PBE predicts that the strontium lead titanium oxide SrPbTi₂O₆ [Pmm2, No. 25] (pressurized to 12 GPa) has a maximum first-shell bond length around titanium of 1.955 Å and a volumetric strain of -15.95 %.